Simulation summary

[transition-state theory on HSE06-D3(BJ)//r2SCAN+rVV10] amorphous HfO2 surface with an OH density of 6.7 nm⁻², HfCl4 adsorbed on a full inhibitor layer of 1,2-ethanedithiol (bound by ethanedithiol + OH* → C2H5S2* + H2O; 3.3 per nm²), 1.19 nm² cell (remark: not checked against measurements; one patch of a glass that a learned potential made; with estimated vibrations): Arrhenius E_des for intact molecular desorption at 250 °C = 1.26 eV, log10 of the rate constant for non-dissociative desorption in s⁻¹ at 150 °C = 3.2, log10 of the rate constant for non-dissociative desorption in s⁻¹ at 250 °C = 6.1, log10 of the rate constant for non-dissociative desorption in s⁻¹ at 350 °C = 8.0